Simulation summary

We ran r2SCAN+rVV10 on the initially clean SrO-terminated tetragonal SrTiO₃(001) slab with 7.4 HCl per square nanometre adsorbed (1.21 nm² cell) (remark: a rebuilt layer, which a real surface needn't reach) and found that its average Bader charge of added Cl bonded to 2 Sr, at least one of which lies more than 0.6 Å above it is -0.81 e and its ⟨d(Cl–Sr)⟩ for added Cl with 2-fold Sr coordination and at least one bonded Sr more than 0.6 Å above it is 2.873 angstrom.
When bare ZrO₂(001) (monoclinic, rearranged, 0.9 HCl adsorbed per nm²) (1.07 nm² cell) is calculated with r2SCAN+rVV10, the avg. Bader partial charge, added H on 1 O is 0.60 e and the average H-O distance for added H with 1 bonded O neighbors is 0.962 angstrom.